Calculated properties

Compound, Space group, Theory, λ⟨ω²⟩ (r2SCAN) [meV²], Logarithmic average phonon frequency ω_log in r2SCAN [meV]
Zr6TiN6H2, "R-3m, #166", DFT (r2SCAN), 662, 31.7
Cu14GaGe, "Amm2, #38", DFT (r2SCAN), 80, 14.3
Zr7N6H2, R-3m, DFT (r2SCAN), 702, 31.0
Ti8C3N4, "C2/m, #12", DFT (r2SCAN), 722, 40.9